DFT results

DFT-r2SCAN predicts that ordered In$_{0.5}$Ga$_{0.25}$Al$_{0.25}$As (space group R3m) has an E$_{f}$ of -0.44 eV per atom. DFT-PBEsol gives Ba$_{4}$Ir$_{2}$AuZn (space group P-6m2) an E$_{f}$ of -0.24 eV per atom. DFT-PBEsol predicts that Co$_{2}$Rh$_{3}$Al$_{3}$ (space group P4/mmm) has an E$_{f}$ of -0.59 eV per atom. PET-OMat-S (machine-learned potential) predicts that ordered Cu$_{2}$Mg$_{0.5}$Hg$_{0.5}$SnSe$_{2}$Te$_{2}$ (space group Amm2) has an E$_{f}$ of -0.31 eV per atom. DFT-HSE06 predicts that MnAg$_{3}$ (space group I4/mmm) (remark: not the ground state; doubtful: it includes the strain energy of another functional's geometry) has an E$_{f}$ of 0.01 eV per atom. r2SCAN+D3(BJ) predicts that TaZr$_{2}$Se$_{4}$Te$_{2}$ (space group P3m1) has an E$_{f}$ of -1.06 eV per atom. DFT-r2SCAN predicts that Ag$_{4}$In$_{3}$Sb (space group Cmmm) has an E$_{f}$ of 0.12 eV per atom. PET-MAD-S 1.6 (machine-learned potential) predicts that Ta$_{2}$W$_{5}$ (space group R-3m) has an E$_{f}$ of -0.07 eV per atom. MACE-MPA-0 (machine-learned potential) gives Cs$_{2}$NaMnH$_{6}$ (space group P-3m1) an E$_{f}$ of -0.21 eV per atom. BLYP gives Ga$_{4}$Al$_{2}$N$_{5}$As (space group Cm) (remark: doubtful: it includes the strain energy of another functional's geometry) an E$_{f}$ of -0.60 eV per atom. PET-OMat-S (machine-learned potential) gives GdNiPb2 (space group P4/nmm) an E$_{f}$ of -0.31 eV per atom. MACE-MPA-0 (machine-learned potential) predicts that orthorhombic AuBa2N (space group Cmcm, No. 63) has an E$_{f}$ of -0.54 eV per atom. DFT-PBEsol predicts that ordered Mg$_{0.5}$Zn$_{1.5}$CuSi (space group P3m1) has an E$_{f}$ of 0.03 eV per atom. DFT-PBEsol gives ordered Sn$_{2}$PbS$_{1.5}$Te$_{1.5}$ (space group P3m1) an E$_{f}$ of -0.38 eV per atom. optPBE-vdW gives Fe4Ga3Ge (space group R3) (remark: doubtful: it includes the strain energy of another functional's geometry) an E$_{f}$ of -0.05 eV per atom. DFT-PBEsol gives VAu$_{6}$Li (space group P4/mmm) an E$_{f}$ of -0.12 eV per atom.